First-principles data

crystal & symmetry & system & theory & result \\
\hline
ordered MgSnSb₀.₅P₀.₅As & #1 & superlattice period 1 + 1 & PET-MAD-S 1.6+D3(BJ) (machine-learned potential) & G_VRH 21.81 GPa; modulus of elasticity (Hill average) 57.17 GPa; largest normal-mode wavenumber at the simulation cell's Brillouin-zone center 335.7 cm⁻¹; VRH Poisson's ratio 0.311; polycrystalline longitudinal sound velocity 4.278 km s⁻¹; vt (polycrystal) 2.242 km s⁻¹ \\
CeO₄Sn & #166 & superlattice period 2 + 2 & r2SCAN & volume 12 Å3/atom \\